Simulation summary

tetragonal CoVO₄ [P4₃] | r2SCAN+U | formation energy per atom: -1.78 eV per atom
monoclinic Th(TeO₃)₂ (thorium tellurite) [P2₁/c] | r2SCAN+rVV10 | formation energy per atom: -2.13 eV per atom
Ca2In4As3P [P3m1] | r2SCAN+rVV10 | formation energy per atom: -0.77 eV per atom
CuSbI [R-3m] | optB88-vdW | formation energy per atom: -0.07 eV per atom
cubic ZnBe₃Te₄ [P4̄3m] | DFT-HSE06 | formation energy per atom: -0.51 eV per atom
monoclinic Sr₃Al₂O₆ (tristrontium aluminate) [P2₁/c] | DFT-HSE06 | formation energy per atom: -3.03 eV per atom [experimental value: Sr3Al2O6 (Pa-3): formation enthalpy -844.79 kcal/mol (298 K)]
tetragonal MgSnN₂ (magnesium tin nitride) [P4̄m2] | DFT-HSE06 | formation energy per atom: -0.33 eV per atom
Hf4TiSnC4 [P63mc] | DFT-r2SCAN | formation energy per atom: -0.98 eV per atom
trigonal YCrWO₆ [P312] | DFT-r2SCAN | formation energy per atom: -2.84 eV per atom
tetragonal MgAl₂SiP₄ [P4̄2m] | DFT-r2SCAN | formation energy per atom: -0.57 eV per atom
tetragonal NaCuTe [P4/nmm] | DFT-HSE06 | formation energy per atom: -0.66 eV per atom
trigonal Zn₄SiO₆ [P3] | DFT-HSE06 | formation energy per atom: -1.91 eV per atom
tetragonal RbTlCu₂O₂ [P4̄m2] | r2SCAN+U | formation energy per atom: -0.88 eV per atom
triclinic Bi₂Hg₄TaO₄F₄ [P1̄] | r2SCAN+rVV10 | formation energy per atom: -1.84 eV per atom
rhombohedral NaSbS₂ (sodium antimony disulfide) [R3̄m] | DFT-r2SCAN | formation energy per atom: -0.74 eV per atom
cubic CaCu₃O₄ [Pm3̄n] | r2SCANh | formation energy per atom: -1.43 eV per atom
cubic Ni₃MnO₄ [Pm3̄m] | r2SCAN+U | formation energy per atom: -1.38 eV per atom
tetragonal BeSnSb₂ [I4̄2d] | HSE06+D3 | formation energy per atom: 0.00 eV per atom
MgAl2S4 [R-3m] | HSE06+D3 | formation energy per atom: -1.34 eV per atom
tetragonal NaCa₃Mn₄Sn₄ [P4mm] | DFT-r2SCAN | formation energy per atom: -0.44 eV per atom
SiPN3 [Pna21] | DFT-r2SCAN | formation energy per atom: -0.80 eV per atom
HgZnTe2 [I-42d] | DFT-HSE06 | formation energy per atom: -0.45 eV per atom
monoclinic PtAuTe₄ [C2/m] | r2SCAN+rVV10 | formation energy per atom: -0.24 eV per atom
Zn5Ga12O2N14 [Imm2] | HSEsol | formation energy per atom: -0.59 eV per atom
monoclinic KGaV₂O₇ [P2₁] | r2SCAN+U | formation energy per atom: -2.33 eV per atom
SrCuTeF [P4/nmm] | DFT-r2SCAN | formation energy per atom: -2.12 eV per atom
In3AlS6 [R3] | DFT-r2SCAN | formation energy per atom: -0.85 eV per atom
3R-LaCuO₂ | r2SCAN+U | formation energy per atom: -2.57 eV per atom
monoclinic Hg₂TeF₅ [Cm] | r2SCAN+rVV10 | formation energy per atom: -1.76 eV per atom
cubic TaNb₂Re [Fm3̄m] | DFT-r2SCAN | formation energy per atom: -0.20 eV per atom
hexagonal Hf₇Ti₂O₉ [P6̄2m] | r2SCAN+U | formation energy per atom: -2.77 eV per atom
LiBSe2 [P-4m2] | r2SCAN+rVV10 | formation energy per atom: -0.54 eV per atom